According to vdW-DF-cx, S2 Se2 Ti1 Zr1 (P2/m) (remark: doubtful: it includes the strain energy of another functional's geometry) has a ΔH_mix relative to ZrTiSe4 (P2/m) and ZrTiS4 (P2/m) of -2.897 meV atom⁻¹.